Calculated properties

Ba2O6SeZn (space group Fm-3m), uniaxially strained by +1.2% along [001]; PBEsol; energy relative to the unstrained cell: 0.281 meV/atom; uniaxial stress, positive in tension: 0.758 GPa
ordered PbS0.5Se0.5 (space group P3m1); r2SCAN; energy of formation: -0.6 eV/atom
LaAu2Hg2 (space group I4/mmm); HSE06 (remark: without LO-TO splitting); top optical phonon: 148 cm-1
MnPdPtSi (space group F-43m), under 4 GPa; LDA; density of states within about 0.2 eV of the Fermi level: 0.566 states/eV per atom; mean Fermi velocity: 4.886 10⁵ m/s; spin polarisation near the Fermi level: -25.69 %; largest spin moment on one atom: 3.481 μB